DFT results

Within harmonic transition-state theory on RPBE//rev-vdW-DF2, the reaction cyclo[CCHCHCHCHCH]* → cyclo[CCCHCHCHCH]* + H* on Ru(0001) is found to have a decadic logarithm of the forward rate coefficient in s⁻¹ at 200 °C of 8.2, a decadic logarithm of the forward rate coefficient in s⁻¹ at 300 °C of 9.2, a decadic logarithm of the forward rate coefficient in s⁻¹ at 400 °C of 9.9 and a log10 of the reverse rate coefficient in s⁻¹ per surface site at 300 °C, for unit coverages of the reacting species of 6.9.